First-principles data

InGaZnO4 with an amorphous structure, Zn atom (neighbours O at 1.89, 2.01 and 2.10 Å; H at 1.66 Å; nearest metal Ga at 3.02 Å; 1.66 Å from the defect) at an O vacancy holding one H (charge -1; as H on metal; the missing O was bonded to 1 Ga and 2 Zn; nearest metals Ga at 1.8 Å, Zn at 2.1 Å, In at 2.5 Å, Zn at 3.0 Å and Zn at 3.4 Å) / HSE06 ΔSCF on r2SCAN geometries (remark: not checked against measurements; a learned potential made the glass; metals trap two of the electrons, and in HSE06 such forms are almost never as stable as charge +1; includes a lasting rearrangement of the glass; without the cell's charged background, about 0.2 eV higher per unit of positive charge) / ΔE_B(Zn 2p) with respect to the pristine-film Zn average: 0.52 eV